Computed values

compound  method  remark  result
(Zr_MoV_S) pair in suspended monolayer 2H-MoS₂  r2SCAN+rVV10  not checked against measurements  formation energy when neutral (from hcp Zr, bcc Mo and α-S) 2.21 eV
O2 on Se's site in free-standing monolayer PdSe2 (pentagonal)  rev-vdW-DF2  a lower bound, as the guest's own compounds aren't counted; not checked against measurements  formation energy when neutral (Se-rich, with O from O2 gas) -0.75 eV; formation energy when neutral (Pd-rich, with O from O2 gas) -0.94 eV